We ran r²SCAN on an O vacancy near the interface of HfO2 on Ge(001) (1.2 Å into the amorphous HfO2 from interface 1, the upper (001) face of Ge against HfO2, total charge +1, reaction: H in the O vacancy → the vacancy + H on a nearby anion) (remark: one path at one site in one model; the products have a lower arrangement; only H's modes are counted; not checked against measurements) and found that its zero-point energy correction to the forward activation energy, with hydrogen is -0.089 eV, its zero-point energy correction to the forward activation energy, with deuterium is -0.063 eV, its zero-point contribution to the barrier of the back reaction with hydrogen is -0.160 eV, its ZPE correction to the reverse activation energy (D) is -0.113 eV, its ZPE correction to the reaction energy (H) is 0.071 eV and its change in reaction energy due to zero-point energy, deuterated is 0.050 eV.
We ran r²SCAN on a regular Si-O bond near the interface of HfO2/SiO2 on Si0.75Ge0.25(001) strained to Si (0.5 Å into the amorphous SiO2 from interface 1, the upper (001) face of Si0.75Ge0.25 against SiO2, total charge 0, reaction: Si-O + HCl → Si-Cl + H-O) (remark: one path at one site in one model; only H's modes are counted, with one too many at the saddle; not checked against measurements) and found that its zero-point energy correction to the forward activation energy, with hydrogen is 0.048 eV, its zero-point energy correction to the forward activation energy, with deuterium is 0.034 eV, its zero-point contribution to the barrier of the back reaction with hydrogen is -0.039 eV, its ZPE correction to the reverse activation energy (D) is -0.027 eV, its ZPE correction to the reaction energy (H) is 0.086 eV and its change in reaction energy due to zero-point energy, deuterated is 0.061 eV.
When an As dangling bond (backed by one Al, one Ga and one In) near the interface of Al2O3 on As-terminated In0.5Ga0.5As(001) (1.0 Å into the In0.5Ga0.5As from interface 2, the lower As-terminated (001) face of In0.5Ga0.5As against Al2O3, total charge 0, reaction: As• + H2O → As-OH + H) is calculated with r²SCAN (remark: one path at one site in one model; a route with other bond changes is lower; the released atom ends up bonded, not free; an end point may not be fully relaxed; more than one step, with one saddle converged; the path dips below its start; HSE06 and r2SCAN have different tops; only H's modes are counted, with one too many at the saddle; not checked against measurements), the zero-point energy correction to the forward activation energy, with hydrogen is -0.174 eV, the zero-point energy correction to the forward activation energy, with deuterium is -0.123 eV, the zero-point contribution to the barrier of the back reaction with hydrogen is -0.066 eV, the ZPE correction to the reverse activation energy (D) is -0.047 eV, the ZPE correction to the reaction energy (H) is -0.108 eV and the change in reaction energy due to zero-point energy, deuterated is -0.077 eV.
When oxygen vacancy near the a-ZrO2/a-Al2O3 interface (5.2 Å into the amorphous Al2O3 from interface 1, total charge 0, reaction: the O vacancy + H2 → 2 H on its cations) is calculated with r²SCAN (remark: one path at one site in one model; only H's modes are counted; not checked against measurements), the zero-point energy correction to the forward activation energy, with hydrogen is -0.063 eV, the zero-point energy correction to the forward activation energy, with deuterium is -0.045 eV, the zero-point contribution to the barrier of the back reaction with hydrogen is -0.068 eV, the ZPE correction to the reverse activation energy (D) is -0.048 eV, the ZPE correction to the reaction energy (H) is 0.005 eV and the change in reaction energy due to zero-point energy, deuterated is 0.003 eV.
We ran r²SCAN on a regular Si-N bond near the interface of nitrided SiO2 on the polar faces of 4H-SiC (1.2 Å into the 4H-SiC from interface 2, the C face, (000-1), of 4H-SiC against nitrided SiO2, total charge 0, reaction: among the atoms of Si-N + H2O, a step that breaks O-H and forms N-H and Si-O) (remark: one path at one site in one model; a more direct path may be much lower; only H's modes are counted; not checked against measurements) and found that its zero-point energy correction to the forward activation energy, with hydrogen is -0.146 eV, its zero-point energy correction to the forward activation energy, with deuterium is -0.103 eV, its zero-point contribution to the barrier of the back reaction with hydrogen is -0.146 eV, its ZPE correction to the reverse activation energy (D) is -0.103 eV, its ZPE correction to the reaction energy (H) is 0.000 eV and its change in reaction energy due to zero-point energy, deuterated is 0.000 eV.
We ran r²SCAN on an O vacancy near the interface of amorphous Al2O3 on β-Ga2O3(-201) (1.4 Å into the amorphous Al2O3 from interface 1, total charge +2, reaction: H in the O vacancy + H on a nearby anion → the vacancy + H2) (remark: one path at one site in one model; only H's modes are counted; not checked against measurements) and found that its zero-point energy correction to the forward activation energy, with hydrogen is -0.127 eV, its zero-point energy correction to the forward activation energy, with deuterium is -0.090 eV, its zero-point contribution to the barrier of the back reaction with hydrogen is 0.005 eV, its ZPE correction to the reverse activation energy (D) is 0.004 eV, its ZPE correction to the reaction energy (H) is -0.132 eV and its change in reaction energy due to zero-point energy, deuterated is -0.093 eV.
When an O vacancy near the interface of SiO2 on Si0.75Ge0.25(001) strained to Si (2.0 Å into the amorphous SiO2 from interface 1, total charge +1, reaction: among the atoms of Si-H-Si, a step that breaks Si-H and forms Si-Si and O-H) is calculated with r²SCAN (remark: one path at one site in one model; a more direct path may be much lower; the products have a lower arrangement; only H's modes are counted; not checked against measurements), the zero-point energy correction to the forward activation energy, with hydrogen is -0.075 eV, the zero-point energy correction to the forward activation energy, with deuterium is -0.053 eV, the zero-point contribution to the barrier of the back reaction with hydrogen is -0.170 eV, the ZPE correction to the reverse activation energy (D) is -0.120 eV, the ZPE correction to the reaction energy (H) is 0.095 eV and the change in reaction energy due to zero-point energy, deuterated is 0.067 eV.
When an O dangling bond (backed by two Al) near the interface of amorphous Al2O3 on monolayer MoS2 (1.2 Å into the amorphous Al2O3 from interface 1, total charge 0, reaction: O-H → bare O + H on a nearby anion) is calculated with r2SCAN+rVV10 (remark: one path at one site in one model; the end is hardly a minimum; only H's modes are counted, with one too many at the saddle; not checked against measurements), the zero-point energy correction to the forward activation energy, with hydrogen is -0.104 eV, the zero-point energy correction to the forward activation energy, with deuterium is -0.073 eV, the zero-point contribution to the barrier of the back reaction with hydrogen is -0.086 eV, the ZPE correction to the reverse activation energy (D) is -0.061 eV, the ZPE correction to the reaction energy (H) is -0.018 eV and the change in reaction energy due to zero-point energy, deuterated is -0.013 eV.